Calculated properties

gaseous PtS, name: platinum monosulfide by r2SCAN-D4//ωB97X-D3(BJ) (remark: not checked against measurements; includes a large, rough spin-orbit shift) → vertical first electron affinity 2.06 eV, electron affinity E(optimized neutral) − E(optimized anion) 2.08 eV, anion vertical detachment energy 2.13 eV
gaseous HfI, name: hafnium monoiodide by CCSD(T)//ωB97X-D3(BJ) (remark: not checked against measurements; probably a little low, as the bonds to iodine come out too short) → vertical first electron affinity 0.65 eV, anion vertical detachment energy 0.84 eV
gaseous MnI(CO)3, name: tricarbonyliodomanganese by ωB97M-V//ωB97X-D3(BJ) (remark: not checked against measurements; a ground state's spin is unsure; probably a little low, as the bonds to iodine come out too short) → vertical first electron affinity 1.80 eV
gaseous Ti(SH)3, name: tris(sulfanyl)titanium by ωB97M-V//ωB97X-D3(BJ) (remark: not checked against measurements) → vertical first electron affinity 1.47 eV, electron affinity E(optimized neutral) − E(optimized anion) 1.96 eV, anion vertical detachment energy 2.29 eV
gaseous RuO3F, name: fluorotrioxoruthenium by ωB97M-V//ωB97X-D3(BJ) (remark: not checked against measurements; unsure, as CCSD(T) disagrees) → vertical first electron affinity 3.23 eV, electron affinity E(optimized neutral) − E(optimized anion) 3.70 eV
gaseous Mo(CO)2(NO), name: dicarbonyl(nitrosyl)molybdenum by PBE0-D3(BJ)//ωB97X-D3(BJ) (remark: not checked against measurements; lacks the spin-orbit correction) → vertical first electron affinity 1.35 eV
gaseous CdI2, name: cadmium diiodide by CCSD(T)//ωB97X-D3(BJ) (remark: not checked against measurements; probably a little low, as the bonds to iodine come out too short) → vertical first electron affinity 0.68 eV, anion vertical detachment energy 2.44 eV
gaseous RuI2(CO)4, name: tetracarbonyldiiodoruthenium by B2GP-PLYP-D3(BJ)//ωB97X-D3(BJ) (remark: not checked against measurements; probably a little low, as the bonds to iodine come out too short) → vertical first electron affinity 0.86 eV, vertical detachment energy (VDE) of the anion as a loosely bound fragment complex 3.19 eV
gaseous SiFI3, name: fluorotriiodosilane by B2GP-PLYP-D3(BJ)//ωB97X-D3(BJ) (remark: not checked against measurements) → vertical first electron affinity 0.41 eV, electron affinity E(optimized neutral) − E(optimized anion) 1.55 eV, anion vertical detachment energy 2.59 eV
gaseous BaI2, name: barium diiodide by B2GP-PLYP-D3(BJ)//ωB97X-D3(BJ) (remark: not checked against measurements; probably a little low, as the bonds to iodine come out too short) → vertical first electron affinity 1.03 eV, anion vertical detachment energy 1.14 eV
gaseous IrO2I, name: iododioxoiridium by r2SCAN-D4//ωB97X-D3(BJ) (remark: not checked against measurements; probably a little low, as the bonds to iodine come out too short) → vertical first electron affinity 1.95 eV, anion vertical detachment energy 2.65 eV
gaseous SrI2, name: strontium diiodide by CCSD(T)//ωB97X-D3(BJ) (remark: not checked against measurements; probably a little low, as the bonds to iodine come out too short) → vertical first electron affinity 1.10 eV, anion vertical detachment energy 1.39 eV